bare Ru(0001), reaction HfCp(NMe2)3 → Hf(C5H5)(NMe2)2* + NMe2* (HfCp(NMe2)3 = (cyclopentadienyl)tris(dimethylamido)hafnium) at a full inhibitor layer of butanoic acid (bound by nPrCOOH → C4H7O2* + ½ H2; 6.3 per nm²), 1.57 nm² cell, gas at 10 Pa | transition-state theory on optB88-vdW//r²SCAN+rVV10 (remark: not checked against measurements; a surface atom is drawn up, over an unknown barrier; an inhibitor lifts off the surface, over an unknown barrier; from a constrained structure, not a true saddle; includes a rearrangement of the surface; its electronic state is in doubt; the final products' energy is unknown; the inhibitors move aside, over an unknown barrier; with estimated vibrations) | lg(r_net / s⁻¹) per site, competing pathways excluded, T = 150 °C: -67.0 | lg(r_net / s⁻¹) per site, competing pathways excluded, T = 250 °C: -55.6 | lg(r_net / s⁻¹) per site, competing pathways excluded, T = 350 °C: -47.7
HfO2/SiO2 on (001) Si0.5Ge0.5 coherently strained to silicon, model's 3 Si atoms bonded to two O and two Si in the Si0.5Ge0.5 in a stack | PBEsol on HSE06 geometries (remark: atoms' shifts narrowly missed their lab check; one small model of the interface; the alloy is an ordered stand-in; the frozen core made Si's shifts 12% too large in test molecules) | average initial-state Si 2p core-level shift relative to the mean binding energy inside the Si0.5Ge0.5: 0.81 eV | lowest initial-state contribution to the silicon 2p chemical shift from the mean peak position inside the Si0.5Ge0.5: 0.53 eV | Si 2p core-level BE shift (initial state, highest value, relative to the mean inside the Si0.5Ge0.5): 1.05 eV
clean Si(001)-2x1, reaction Si3H8(g) → SiH(SiH3)2* + H* (dissociative adsorption) at the two atoms of one dimer (bare Ge and bare Ge), 2.36 nm² simulation cell | transition-state theory on HSE06-D3(BJ)//r²SCAN+rVV10 (remark: r2SCAN+rVV10 missed its lab check on barriers) | log10 of the reaction rate per free site in s⁻¹ from the gas at 1 Torr and 400 °C: 3.3 | log10 of the reaction rate per free site in s⁻¹ from the gas at 1 Torr and 600 °C: 2.6 | log10 of the reaction rate per free site in s⁻¹ from the gas at 1 Torr and 800 °C: 2.2 | log10 of the reaction rate per free site in s⁻¹ from the gas at 1 Torr and 1000 °C: 1.9 | log₁₀ of the first-order rate constant for reaction from the adsorbed state, in s⁻¹, at 400 °C: 7.7 | log₁₀ of the first-order rate constant for reaction from the adsorbed state, in s⁻¹, at 600 °C: 8.6
Ce-for-Hf substitution at the (010)-plane 180° ferroelectric domain wall in o-phase (Pca2_1) HfO2, opposite tetragonal-mode signs in the two domains, no polar-layer offset (locally Pbca), q = 0, defect at nonpolar parent coordinates (0, 0, 0), 53 Å² of DW per defect | r²SCAN+rVV10 (remark: not checked against measurements) | defect-to-DW binding energy (positive means attraction): 0.018 eV | absolute domain-to-domain energy difference of the defect: 0.000 eV
Zr-doped SrTiO3 perovskite (1 Zr replacing Ti per 4 f.u.), strained (001) film lattice-matched in plane to SrMoO3, P1 space group, indexed on the pseudocubic cell with a ≤ b | r²SCAN+rVV10 (remark: not checked against measurements; for one orientation of the dopants) | lattice parameter a: 3.961 Å | cell length b: 3.961 Å | lattice constant c: 3.970 Å | V/Z: 62.28 Å^3 | average cation–anion–cation bond angle between linked octahedra: 166.6 degrees | maximum absolute deviation of the lattice angles α, β, γ from 90°: 0.1 degrees
a shorted capacitor of tetragonal (P4mm) PbTiO3 (001) between Ir(001) electrodes, 17 cation planes thick, ending in TiO2, fcc Ir strained to fit the film, abrupt single-domain model | PBEsol on r²SCAN+rVV10 geometries (remark: the same calculation in r2SCAN+rVV10 missed its lab check; carriers spilled into the film in r2SCAN+rVV10, so barriers and fields reflect a pinned band edge, not the interface; includes any change in the interface's bonding) | switching-induced shift of the electron injection barrier (P away from minus toward the electrode): 0.72 eV
Ru(dmbd)(CO) adsorbed on Al-terminated RuAl(100), dmbd: 2,3-dimethylbutadiene | optB88-vdW//rev-vdW-DF2 (remark: the same calculation in rev-vdW-DF2 missed its lab check) | formation energy w.r.t. Ru(s) + CH4(g) + H2O(g) + H2(g): 4.77 eV
SiCl2 adsorbed on silanol-terminated α-cristobalite SiO2(101), 4.9 single (non-geminal) silanols per nm², molecular adsorbate, areal density 0.61 nm⁻² | ωB97M-V//r²SCAN+rVV10 (remark: the same calculation in r2SCAN+rVV10 missed its lab check; at best metastable, as a reacted form is lower in r2SCAN+rVV10) | adsorption energy, defined as E(adsorbate/surface) − E(surface) − E(free adsorbate): -0.83 eV
amorphous Zn2SiO4, reaction Si-O + HF → Si-F + H-O of one molecule with one Si-O bond, at one 1.61 Å bond picked as typical, with the attacked Si bonded to 4 O, and the leaving O to 1 Si and 2 Zn at angles of 130° and 139° to the bond, in the product | r²SCAN+rVV10 (remark: a learned potential made the glass; other bonds change too; the molecule splits at another bond first; the attacked bond doesn't fully break) | Bader effective charge of the Si being attacked: 3.24 e | partial charge (Bader) on the leaving O: -1.45 e | Bader charge on the F atom of the molecule: -0.85 e | Bader charge of the transferred hydrogen: 0.65 e
free-standing HfO2 slab (parent phase: polar orthorhombic Pca21, orientation: (010), cation layers: 6), polar axis along c, 1 O per surface replaced by 2 F each, per 26 Å² cell | r²SCAN+rVV10 (remark: not checked against measurements) | average bond length of surface F bonded to 1 cation: 1.91 Å | ⟨q_Bader⟩ for surface F coordinated by 1 cation: -0.69 e | mean surface M–(μ_2-F) bond distance: 2.09 Å | average net atomic charge (Bader) of surface fluorine with 2 cation neighbors: -0.74 e | mean surface M–(μ_2-O) bond distance: 1.96 Å | average net atomic charge (Bader) of surface oxygen with 2 cation neighbors: -1.20 e
CCHCHCHC adsorbed on Al-terminated θ-CuAl2(001) | RPBE//rev-vdW-DF2 (remark: the same calculation in rev-vdW-DF2 missed its lab check) | formation energy ΔE_f with respect to gaseous CH4 and H2: 7.15 eV
H on S's site in free-standing monolayer 2H-MoS2 | r²SCAN+rVV10 | lowest-energy charge state for a mid-gap Fermi level: 0.00 e
4H-SiC(0001) with all other sites capped by H, reaction C2H4(g) → C2H4* (addition to dangling bonds; one C atom bonds to each site) at two neighbouring top atoms (bare Si and bare Si), 0.98 nm² simulation cell | r²SCAN+rVV10 (remark: not checked against measurements; its electronic state is in doubt) | energy of the product relative to the separated reactants: -3.88 eV
reaction Ti(N(CH3)2)3Cp(g) + 3 SiH3Cl(g) → TiSi2(s) + SiHCl3(g) + 3 CH3NCH2(g) + 5/2 C2H4(g) + 3 H2(g) | rev-vdW-DF2 (remark: this method missed its lab check, putting depositions too far uphill) | ΔE_rxn (electronic): 3.61 eV | Gibbs free energy of reaction at 200 °C and 1 bar partial pressure of each gas: -0.42 eV | Gibbs free energy of reaction at 300 °C and 1 bar partial pressure of each gas: -1.20 eV | Gibbs free energy of reaction at 400 °C and 1 bar partial pressure of each gas: -1.97 eV
gaseous La(SH)2, name: bis(sulfanyl)lanthanum | B2GP-PLYP-D3(BJ)//ωB97X-D3(BJ) (remark: not checked against measurements; a ground state's spin is unsure) | AEA: 1.28 eV | anion vertical detachment energy: 1.33 eV
Zn single atom + 2 V_Se2 (adjacent columns) in free-standing 1H-MoSe2 monolayer | r²SCAN+rVV10 (remark: not checked against measurements; assumes that the spin changes freely; leaving the opening costs more) | penetration barrier through the sheet from the landing site: 0.42 eV